First-principles data

Within HSE06 on r2SCAN geometries, an In atom (bonded to 4 O; to 5 O without the defect; 2.33 Å from the defect) at an O vacancy holding one H (charge +1; as H on metal; the missing O was bonded to 1 In, 1 Ga and 2 Zn; nearest metals Ga at 1.9 Å, Zn at 2.0 Å, In at 2.3 Å, Zn at 2.6 Å and Ga at 3.5 Å) in low-density a-InGaZnO$_{4}$ (ρ = 5.53 g/cm³) (remark: such values missed their lab check, which had only other elements; a learned potential made the glass) is found to have a ¹¹⁵In quadrupolar coupling constant C_Q of -197 MHz. An In atom (bonded to 6 O at 2.16 to 2.30 Å) in amorphous In-Ga-Zn oxide (In:Ga:Zn = 2:2:1) (defect-free, quenched sample 5) was studied in r²SCAN (remark: such values missed their lab check, which had only other elements; a learned potential made the glass), where its ¹¹⁵In quadrupolar coupling constant C_Q equals -133 MHz and its EFG tensor asymmetry equals 0.64. An In atom (bonded to 5 O; 3.92 Å from the defect) at an O vacancy (charge 0; the missing O was bonded to 3 In; nearest metals In at 1.8 Å, In at 1.8 Å, In at 2.1 Å, Ga at 3.6 Å and Zn at 3.7 Å) in amorphous InGaZnO_x (In/Ga/Zn molar ratio 3/1/2) was studied in r²SCAN (remark: such values missed their lab check, which had only other elements; a learned potential made the glass), where its ¹¹⁵In quadrupolar coupling constant C_Q equals 177 MHz and its EFG tensor asymmetry equals 0.11. Within HSE06 on r2SCAN geometries, an In atom (bonded to 5 O; 2.68 Å from the defect) at interstitial H (charge -1; as a hydroxyl; nearest metals Zn at 2.5 Å, In at 2.6 Å, In at 2.7 Å, Zn at 2.8 Å and In at 2.8 Å) in amorphous InZnO_x (In/Zn = 1/1) (remark: such values missed their lab check, which had only other elements; a learned potential made the glass; it may ionize in a larger cell; metals trap two of the electrons, and in HSE06 such forms are almost never as stable as charge +1; includes a lasting rearrangement of the glass) is found to have a ¹¹⁵In quadrupolar coupling constant C_Q of 145 MHz. An In atom (bonded to 5 O; 3.36 Å from the defect) at interstitial H (charge +1; as a hydroxyl; nearest metals Ga at 2.3 Å, Zn at 2.5 Å, In at 2.7 Å, Ga at 2.7 Å and Zn at 2.8 Å) in amorphous InGaZnO_x (In/Ga/Zn molar ratio 2/1/1) was studied in LAK on r2SCAN geometries (remark: such values missed their lab check, which had only other elements; a learned potential made the glass), where its ¹¹⁵In quadrupolar coupling constant C_Q equals 92 MHz. Within HSE06 on r2SCAN geometries, an In atom (with a share of the trapped electrons; neighbours O at 2.22, 2.22, 2.24 and 2.24 Å; nearest metal In at 2.75 Å; 3.97 Å from the defect) at interstitial H (charge -1; as a hydroxyl; nearest metals Zn at 2.6 Å, In at 2.6 Å, Zn at 3.0 Å, In at 3.0 Å and In at 3.2 Å) in amorphous InGaZnO_x (In/Ga/Zn molar ratio 5/1/3) (remark: such values missed their lab check, which had only other elements; a learned potential made the glass; it may ionize in a larger cell; metals trap two of the electrons, and in HSE06 such forms are almost never as stable as charge +1; includes a lasting rearrangement of the glass) is found to have a ¹¹⁵In quadrupolar coupling constant C_Q of -164 MHz and an EFG tensor asymmetry of 0.78. Within r2SCAN with semicore states, an In atom (bonded to 6 O at 2.12 to 2.29 Å) in amorphous InGaO_x (In/Ga = 1/2) (defect-free, quenched sample 2) (remark: such values missed their lab check, which had only other elements; a learned potential made the glass) is found to have a ¹¹⁵In quadrupolar coupling constant C_Q of 222 MHz. Within r²SCAN, an In atom (neighbours O at 2.14, 2.15, 2.17, 2.20 and 2.20 Å; nearest metal In at 3.12 Å; 2.14 Å from the defect) at an O vacancy (charge +2; the missing O was bonded to 3 In; nearest metals In at 2.1 Å, In at 2.5 Å, In at 3.3 Å, In at 3.4 Å and In at 3.5 Å) in In$_{2}$O$_{3}$ in the amorphous phase (remark: such values missed their lab check, which had only other elements; a learned potential made the glass; includes a lasting rearrangement of the glass; the sign means little, as η is near 1) is found to have a ¹¹⁵In quadrupolar coupling constant C_Q of 189 MHz and an EFG tensor asymmetry of 0.96. An In atom (with a share of the trapped electrons; neighbours O at 2.13, 2.13 and 2.14 Å; nearest metal In at 2.76 Å; 3.46 Å from the defect) at interstitial H (charge -1; as a hydroxyl; nearest metals Zn at 2.4 Å, Zn at 2.4 Å, Ga at 3.1 Å, In at 3.4 Å and Ga at 3.4 Å) in amorphous In-Ga-Zn oxide (In:Ga:Zn = 1:1:4) was studied in r²SCAN (remark: such values missed their lab check, which had only other elements; a learned potential made the glass; metals trap two of the electrons, and in HSE06 such forms are almost never as stable as charge +1), where its ¹¹⁵In quadrupolar coupling constant C_Q equals -360 MHz and its EFG tensor asymmetry equals 0.38. Within r2SCAN with semicore states, an In atom (bonded to 7 O at 2.08 to 2.60 Å) in amorphous InGaZnO_x (In/Ga/Zn molar ratio 1/2/1) (defect-free, quenched sample 2) (remark: such values missed their lab check, which had only other elements; a learned potential made the glass) is found to have a ¹¹⁵In quadrupolar coupling constant C_Q of 190 MHz. Within HSE06 on r2SCAN geometries, an In atom (bonded to 5 O; 2.75 Å from the defect) at an O vacancy holding two H (charge +2; as one H on metal and a hydroxyl; the missing O was bonded to 3 In; nearest metals In at 1.8 Å, In at 2.3 Å, In at 2.3 Å, In at 3.2 Å and In at 3.6 Å) in amorphous In-Ga-Zn oxide (In:Ga:Zn = 10:1:1) (remark: such values missed their lab check, which had only other elements; a learned potential made the glass) is found to have a ¹¹⁵In quadrupolar coupling constant C_Q of 115 MHz. Within LAK on r2SCAN geometries, an In atom (bonded to 6 O; to 7 O without the defect; 3.96 Å from the defect) at an O vacancy holding one H (charge -1; as H on metal; the missing O was bonded to 1 In and 3 Zn; nearest metals Zn at 1.6 Å, Zn at 1.8 Å, In at 2.0 Å, Zn at 2.2 Å and Zn at 3.1 Å) in amorphous In-Ga-Zn oxide (In:Ga:Zn = 5:1:6) (remark: such values missed their lab check, which had only other elements; a learned potential made the glass; it may ionize in a larger cell; metals trap two of the electrons, and in HSE06 such forms are almost never as stable as charge +1) is found to have a ¹¹⁵In quadrupolar coupling constant C_Q of 210 MHz. Within r²SCAN, an In atom (bonded to 6 O; 3.46 Å from the defect) at an O vacancy holding one H (charge +1; as H on metal; the missing O was bonded to 3 In; nearest metals In at 1.8 Å, In at 2.1 Å, In at 3.5 Å, In at 3.6 Å and In at 3.6 Å) in amorphous InZnO_x (In/Zn = 2/1) (remark: such values missed their lab check, which had only other elements; a learned potential made the glass; includes a lasting rearrangement of the glass) is found to have a ¹¹⁵In quadrupolar coupling constant C_Q of -252 MHz and an EFG tensor asymmetry of 0.20. An In atom (bonded to 5 O; 2.68 Å from the defect) at interstitial H (charge +1; as a hydroxyl; nearest metals In at 2.5 Å, In at 2.7 Å, In at 2.7 Å, Ga at 2.8 Å and Ga at 2.9 Å) in amorphous InGaO_x (In/Ga = 3/1) was studied in HSE06 on r2SCAN geometries (remark: such values missed their lab check, which had only other elements; a learned potential made the glass; includes a lasting rearrangement of the glass), where its ¹¹⁵In quadrupolar coupling constant C_Q equals 262 MHz. An In atom (bonded to 6 O; 2.68 Å from the defect) at interstitial H (charge -1; as H on metal; nearest metals Zn at 1.6 Å, Zn at 1.7 Å, In at 2.7 Å, Zn at 2.7 Å and In at 2.8 Å) in amorphous In-Zn oxide (In:Zn = 1:3) was studied in LAK on r2SCAN geometries (remark: such values missed their lab check, which had only other elements; a learned potential made the glass; usually not the lowest form at this charge), where its ¹¹⁵In quadrupolar coupling constant C_Q equals 208 MHz. An In atom (bonded to 5 O; to 6 O without the defect; 2.67 Å from the defect) at an O vacancy (charge +2; the missing O was bonded to 1 In, 2 Ga and 1 Zn; nearest metals Ga at 1.9 Å, Ga at 2.2 Å, Zn at 2.3 Å, In at 2.7 Å and Ga at 3.0 Å) in amorphous InGaZnO_x (In/Ga/Zn molar ratio 2/3/1) was studied in r²SCAN (remark: such values missed their lab check, which had only other elements; a learned potential made the glass), where its ¹¹⁵In quadrupolar coupling constant C_Q equals -143 MHz and its EFG tensor asymmetry equals 0.82. Within LAK on r2SCAN geometries, an In atom (bonded to 5 O at 2.09 to 2.19 Å) in amorphous InGaZnO_x (In/Ga/Zn molar ratio 1/3/2) (defect-free, quenched sample 2) (remark: such values missed their lab check, which had only other elements; a learned potential made the glass; the sign means little, as η is near 1) is found to have a ¹¹⁵In quadrupolar coupling constant C_Q of -93 MHz. Within r²SCAN, an In atom (bonded to 5 O; to 6 O without the defect; 3.10 Å from the defect) at an O vacancy holding two H (charge 0; as two H on metals; the missing O was bonded to 4 In; nearest metals In at 2.1 Å, In at 2.2 Å, In at 2.6 Å, In at 2.6 Å and In at 3.3 Å) in amorphous InGaZnO_x (In/Ga/Zn molar ratio 4/2/3) (remark: such values missed their lab check, which had only other elements; a learned potential made the glass) is found to have a ¹¹⁵In quadrupolar coupling constant C_Q of -329 MHz and an EFG tensor asymmetry of 0.54. An In atom (bonded to 5 O; 3.98 Å from the defect) at an O vacancy (charge 0; the missing O was bonded to 3 In; nearest metals In at 1.8 Å, In at 1.9 Å, In at 2.5 Å, In at 3.2 Å and Zn at 3.5 Å) in amorphous InGaZnO_x (In/Ga/Zn molar ratio 2/1/2) was studied in LAK on r2SCAN geometries (remark: such values missed their lab check, which had only other elements; a learned potential made the glass), where its ¹¹⁵In quadrupolar coupling constant C_Q equals -259 MHz. Within HSE06 on r2SCAN geometries, an In atom (bonded to 6 O; 3.77 Å from the defect) at an O vacancy (charge +2; the missing O was bonded to 2 In and 1 Ga; nearest metals Ga at 1.8 Å, In at 2.5 Å, In at 2.6 Å, In at 2.9 Å and In at 3.4 Å) in amorphous InGaO_x (In/Ga = 2/1) (remark: such values missed their lab check, which had only other elements; a learned potential made the glass; includes a lasting rearrangement of the glass) is found to have a ¹¹⁵In quadrupolar coupling constant C_Q of -175 MHz. Within r²SCAN, an In atom (bonded to 5 O; 3.87 Å from the defect) at an O vacancy holding one H (charge -1; as H on metal; the missing O was bonded to 3 In and 1 Ga; nearest metals Ga at 1.4 Å, In at 2.0 Å, In at 2.5 Å, In at 3.6 Å and Ga at 3.9 Å) in amorphous InGaZnO_x (In/Ga/Zn molar ratio 3/1/1) (remark: such values missed their lab check, which had only other elements; a learned potential made the glass; metals trap two of the electrons, and in HSE06 such forms are almost never as stable as charge +1) is found to have a ¹¹⁵In quadrupolar coupling constant C_Q of 329 MHz and an EFG tensor asymmetry of 0.51. Within r2SCAN with semicore states, an In atom (bonded to 6 O at 2.07 to 2.34 Å) in amorphous In-Zn oxide (In:Zn = 5:1) (defect-free, quenched sample 1) (remark: such values missed their lab check, which had only other elements; a learned potential made the glass) is found to have a ¹¹⁵In quadrupolar coupling constant C_Q of 261 MHz. An In atom (bonded to 6 O at 2.16 to 2.52 Å) in amorphous InZnO_x (In/Zn = 1/5) (defect-free, quenched sample 1) was studied in r2SCAN with semicore states (remark: such values missed their lab check, which had only other elements; a learned potential made the glass), where its ¹¹⁵In quadrupolar coupling constant C_Q equals 237 MHz.